Q: What does optB88-vdW give for an antimony atom occupying a silicon lattice site (Sb_Si) (next to 6 Si) in GeSi₇ (R-3m, rhombohedral) (on 1 of 28 sublattice sites) (remark: doubtful: it includes the strain energy of another functional's geometry)?
A: The ΔE_sub is 0.18 eV.

Q: What does BEEF-vdW give for Cd substituting for Mg in Ca4MgAg5 (P4/mmm) (1 in 4) (remark: doubtful: it includes the strain energy of another functional's geometry)?
A: The ΔE_sub is 0.17 eV.

Task: estimate the PET-OMat-S (machine-learned potential) result for a mercury atom occupying an aluminum lattice site (Hg_Al) in TaCo₂Al intermetallic (Fm-3m, cubic) (on 1 of 8 sublattice sites).
Answer: ΔE_sub 2.29 eV

Task: estimate the HSE06 result for S substituting for O (site 1 of 3) in LiBa5Nb4O15 (R-3m) (1 in 15).
Answer: ΔE_sub 3.54 eV

Q: What does r²SCAN give for Hg substituting for In (site 2 of 3) in In5AlP6 (Pmm2) (1 in 10)?
A: The ΔE_sub is 1.85 eV.

Task: estimate the r2SCAN+rVV10 result for an arsenic atom occupying a phosphorus lattice site (As_P) (site 7 of 7) in indium gallium phosphide In₄Ga₃P₇ (R3m, rhombohedral) (on 1 of 21 sublattice sites).
Answer: ΔE_sub 0.12 eV

Q: What does mBEEF give for a tin atom occupying a zirconium lattice site (Sn_Zr) in scandium hafnium zirconium nitride ScHfZr₂N (P2/m, monoclinic) (on 1 of 12 sublattice sites) (remark: doubtful: it includes the strain energy of another functional's geometry)?
A: The ΔE_sub is 0.98 eV.

Q: What does r2SCAN+rVV10 give for a carbon atom occupying an oxygen lattice site (C_O) (site 3 of 4) in niobium vanadium oxide NbVO₅ (Pnma, orthorhombic) (on 1 of 20 sublattice sites) (remark: doubtful: it includes the strain energy of another functional's geometry)?
A: The ΔE_sub is 7.88 eV.

Task: estimate the LDA result for Ti substituting for Nb (site 1 of 2) in Nb3Ni5Sb5 (C2) (1 in 6) (remark: doubtful: it includes the strain energy of another functional's geometry).
Answer: ΔE_sub -0.50 eV

Task: estimate the MACE-MPA-0 (machine-learned potential) result for a cadmium atom occupying a scandium lattice site (Cd_Sc) in scandium indium aluminum nitride ScIn₂AlN₄ (Amm2, orthorhombic) (on 1 of 4 sublattice sites).
Answer: ΔE_sub 4.78 eV

Q: What does LDA give for an aluminum atom occupying a gallium lattice site (Al_Ga) in ZrCu₂Ga intermetallic (Fm-3m, cubic) (on 1 of 8 sublattice sites) (remark: doubtful: it includes the strain energy of another functional's geometry)?
A: The ΔE_sub is -0.21 eV.

Task: estimate the PET-OMat-S (machine-learned potential) result for a barium atom occupying a lanthanum lattice site (Ba_La) in lanthanum iridium tin antimonide La₂Ir₄Sn₃Sb (C222, orthorhombic) (on 1 of 6 sublattice sites).
Answer: ΔE_sub 1.02 eV

Task: estimate the r2SCAN+D3(BJ) result for Hg substituting for Ga (site 2 of 4) in Ga4Al4TeSe7 (P3m1) (1 in 16).
Answer: ΔE_sub 1.55 eV

Task: estimate the HSE06 result for a silver atom occupying a gold lattice site (Ag_Au) in gold thallium sulfide AuTlS₂ (P4/mbm, tetragonal) (on 1 of 8 sublattice sites) (remark: doubtful: it includes the strain energy of another functional's geometry).
Answer: ΔE_sub 0.81 eV

Task: estimate the r2SCAN+rVV10 result for Re substituting for Mn (site 1 of 2) in ZnMnSiO5 (P-1) (1 in 4) (remark: not the ground state; doubtful: it includes the strain energy of another functional's geometry).
Answer: ΔE_sub 1.44 eV

Task: estimate the PBEsol result for a tin atom occupying an indium lattice site (Sn_In) in nickel indium antimonide Ni₉InSb₂ (P4/mmm, tetragonal) (on 1 of 4 sublattice sites).
Answer: ΔE_sub -0.40 eV

Task: estimate the PBEsol result for a copper atom occupying a silicon lattice site (Cu_Si) (site 2 of 2) in pseudowollastonite-type O₃SiSr (on 1 of 6 sublattice sites).
Answer: ΔE_sub 9.69 eV

Task: estimate the PBEsol result for a fluorine atom occupying a carbon lattice site (F_C) (6-fold site) in Al₆C₃N₂ (R-3m, rhombohedral) (on 1 of 12 sublattice sites).
Answer: ΔE_sub -0.64 eV

Q: What does HSE06 give for a silver atom occupying a zinc lattice site (Ag_Zn) in LaPt₂Zn₃ intermetallic (P6/mmm, hexagonal) (on 1 of 18 sublattice sites) (remark: doubtful)?
A: The ΔE_sub is 0.57 eV.

Q: What does PBEsol give for a bismuth atom occupying a silicon lattice site (Bi_Si) in lithium platinum silicide Li₄Pt₃Si (R32, rhombohedral) (on 1 of 4 sublattice sites) (remark: doubtful: two programs disagree under PBEsol)?
A: The ΔE_sub is 2.69 eV.

Task: estimate the HSE06+D3(BJ) result for a phosphorus atom occupying a sulfur lattice site (P_S) (site 5 of 7) in S₇Ta₂TeW₂ (P3m1, trigonal) (on 1 of 21 sublattice sites).
Answer: ΔE_sub 2.38 eV

Task: estimate the PET-OMat-S+D3(BJ) (machine-learned potential) result for an iron atom occupying a gallium lattice site (Fe_Ga) (next to 1 As and 3 Sb) in AsGa₂Sb (Pmn2₁, orthorhombic) (on 1 of 16 sublattice sites).
Answer: ΔE_sub 1.64 eV

Q: What does PBEsol give for a sulfur atom occupying a tellurium lattice site (S_Te) in magnesium palladium telluride MgPd₇Te₂ (Fmmm, orthorhombic) (on 1 of 6 sublattice sites)?
A: The ΔE_sub is 0.46 eV.

Q: What does HSE06 give for a copper atom occupying an iridium lattice site (Cu_Ir) (next to 6 Ir and 6 Ta) in Ta₄Ir₅ intermetallic (I4/mmm, tetragonal) (on 1 of 15 sublattice sites)?
A: The ΔE_sub is 1.97 eV.